Computed values

r2SCAN+rVV10 run on NH2/H-terminated Si(100)-(2×1) (one of each per dimer, all NH2 on the same side of the dimer row), reaction N-H* + RuO4 → N-RuO3(OH)*, 1.18 nm² cell finished: dTS(H–O) of the bond formed in the reaction = 1.12 angstrom, dTS(Ru–N) of the bond formed in the reaction = 2.51 angstrom, N–H separation at the saddle point for the bond that breaks = 1.39 angstrom, minimum possible magnitude of the transition state's imaginary frequency = 923 1/cm
r2SCAN+rVV10 run on amorphous Ta2O5 with 4.7×10¹⁴ OH/cm², reaction C2H5O* + H2O → EtOH + OH* at a full inhibitor layer of ethanol (bound by EtOH + OH* → C2H5O* + H2O; 4.7 per nm²), 1.27 nm² cell (remark: one patch of a glass that a learned potential made; the slab has a lower form) finished: dTS(H–O) of the bond formed in the reaction = 1.18 angstrom, dTS(O–Ta) of the bond formed in the reaction = 2.16 angstrom, O–H separation at the saddle point for the bond that breaks = 1.24 angstrom, O–Ta separation at the saddle point for the bond that breaks = 2.09 angstrom, minimum possible magnitude of the transition state's imaginary frequency = 897 1/cm, zero-point vibrational energy (ZPVE) correction to the transition-state energy vs separated reactants = -0.01 eV
r2SCAN+rVV10 run on Cu2O(100) with 5.6 bridging OH per nm² (a model of copper's native oxide), carrying the product of O-H* + MoO2(acac)2 → O-MoO2(acac)* + Hacac, reaction MoO2(acac)* + H2 → MoHO(OH)(acac)*, 1.43 nm² cell (remark: the precursor's own reaction is doubtful) finished: dTS(H–O) of the bond formed in the reaction = 1.22 angstrom, dTS(Mo–H) of the bond formed in the reaction = 1.90 angstrom, transition-state distance of the cleaved H-H bond = 1.09 angstrom, minimum possible magnitude of the transition state's imaginary frequency = 1429 1/cm
r2SCAN+rVV10 run on amorphous WO3 with 4.1 OH per nm² (a model of tungsten's native oxide), reaction C6H11O* + H2O → C6H12O + OH* at a full inhibitor layer of 3-hexyne (bound by hexyne + H* → C6H11*; 2.7 per nm²), 1.46 nm² cell (remark: one patch of a glass that a learned potential made) finished: dTS(H–O) of the bond formed in the reaction = 1.37 angstrom, dTS(O–W) of the bond formed in the reaction = 2.12 angstrom, O–H separation at the saddle point for the bond that breaks = 1.05 angstrom, O–W separation at the saddle point for the bond that breaks = 2.37 angstrom, minimum possible magnitude of the transition state's imaginary frequency = 94 1/cm, zero-point vibrational energy (ZPVE) correction to the transition-state energy vs separated reactants = 0.04 eV
r2SCAN+rVV10 run on bare Co(0001), reaction C4H10O3P* + H2O → BuPO3H2 + OH* at a full inhibitor layer of butylphosphonic acid (bound by BuPO3H2 → PC4H10O3* + ½ H2; 5.4 per nm²), 1.47 nm² cell (remark: a structure isn't fully relaxed) finished: dTS(H–O) of the bond formed in the reaction = 1.16 angstrom, O–H separation at the saddle point for the bond that breaks = 1.22 angstrom, shorter of the two scissile oxygen–cobalt bond distances at the transition state = 2.08 angstrom, oxygen–cobalt distance in the transition state for the longer of the two such bonds broken in the reaction = 2.83 angstrom, minimum possible magnitude of the transition state's imaginary frequency = 415 1/cm, zero-point vibrational energy (ZPVE) correction to the transition-state energy vs separated reactants = 0.03 eV
r2SCAN+rVV10 run on amorphous HfO2 with 6.7×10¹⁴ OH/cm², reaction C2F3O2* + H2O → CF3COOH + OH* at a full inhibitor layer of CF3COOH (bound by CF3COOH + OH* → C2O2F3* + H2O; 4.2 per nm²), 1.19 nm² cell (remark: one patch of a glass that a learned potential made) finished: dTS(H–O) of the bond formed in the reaction = 1.02 angstrom, dTS(O–Hf) of the bond formed in the reaction = 2.03 angstrom, O–H separation at the saddle point for the bond that breaks = 1.57 angstrom, minimum possible magnitude of the transition state's imaginary frequency = 132 1/cm, zero-point vibrational energy (ZPVE) correction to the transition-state energy vs separated reactants = 0.06 eV